Within PBEsol, Re at the Ru position in RuAsP [Pmn2$_{1}$] (sublattice concentration 1/8) (remark: doubtful: the moment doesn't fit the electron count, so bands are partly filled on this k-mesh) is found to have a calculated energy gap between occupied and unoccupied states of 0.000 eV.

Within PBEsol, S at the As position (site 6 of 6) in ordered In$_{0.5}$Ga$_{0.5}$As [Cm] (doped with 8.33% sulfur) is found to have a calculated energy gap between occupied and unoccupied states of 0.000 eV.

Within PBEsol, a neutral Ge vacancy (site 4 of 4) in ordered Si$_{0.5}$Ge$_{0.5}$ [P3m1] (32-atom host supercell) is found to have a calculated energy gap between occupied and unoccupied states of 0.000 eV.

Within PBEsol, a neutral Si vacancy (site 1 of 3) in GeSi$_{5}$ [C2/m] (36-atom host supercell) is found to have a calculated energy gap between occupied and unoccupied states of 0.000 eV.

A neutral Hf vacancy in a sheet of Ti$_{2}$HfSe$_{6}$ (36-atom host supercell) was studied in PBEsol, where its calculated energy gap between occupied and unoccupied states equals 0.000 eV.

Within PBEsol, a neutral Ga interstitial in InGaN2 [P3m1] (36-atom cell) is found to have a calculated energy gap between occupied and unoccupied states of 0.000 eV.

Se at the N position (next to 3 Sc and 3 Y) in AlScYN$_{3}$ [P3m1] (doped with 16.7% selenium) was studied in PW91, where its calculated energy gap between occupied and unoccupied states equals 0.000 eV.

Within BLYP, FeScO$_{3}$ [R32] (remark: not the ground state) is found to have a calculated energy gap between occupied and unoccupied states of 0.172 eV.

Within HSE06+D3(BJ), neutral Sb on the As site in In$_{3}$Sb$_{2}$As [P2$_{1}$] (24-atom host supercell) is found to have a calculated energy gap between occupied and unoccupied states of 0.110 eV.

Within PBEsol, a neutral Ge vacancy (next to 2 Ge and 2 Si) in ordered Si$_{0.5}$Ge$_{0.375}$Sn$_{0.125}$ [P1] (32-atom host supercell) (remark: doubtful: a label or description may not fit the structure that was computed) is found to have a calculated energy gap between occupied and unoccupied states of 0.000 eV.

Within HSE06, a neutral Zn vacancy in ZnScInO$_{4}$ [R3m] (28-atom host supercell) is found to have a calculated energy gap between occupied and unoccupied states of 1.714 eV and a largest local spin magnetic moment μ$_{spin}$ of 0.557 μ_B.

Within PBE, neutral interstitial Ge in antifluorite dimagnesium germanide (24-atom host supercell) is found to have a calculated energy gap between occupied and unoccupied states of 0.000 eV.

Within PBEsol, a neutral As vacancy (next to 4 In) in In2GaAs3 [I-4m2] (30-atom cell) is found to have a calculated energy gap between occupied and unoccupied states of 0.000 eV.

P at the S position in SnZrSSe$_{3}$ [P3m1] (sublattice concentration 1/4) was studied in rev-vdW-DF2, where its calculated energy gap between occupied and unoccupied states equals 0.000 eV.

Within WC, Sb at the Si position (site 2 of 4) in Si$_{6}$CGe$_{5}$ [Pmm2] (sublattice concentration 1/12) is found to have a calculated energy gap between occupied and unoccupied states of 0.000 eV.

A neutral W vacancy (site 4 of 4) in ordered WS$_{1.75}$Se$_{0.25}$ [Cm] (24-atom host supercell) was studied in HSE06@PBE, where its calculated energy gap between occupied and unoccupied states equals 0.137 eV.